DFT results

compound	space group	case	theory	average DOS within approximately ±0.2 eV of the Fermi level [states/eV per atom]	strain energy Es [meV per atom]	uniaxial tensile stress (negative in compression) [GPa]
BaNi2GeAs	C2/m	-2% uniaxial strain along [010]	DFT-PBEsol	0.712	2.122	-1.441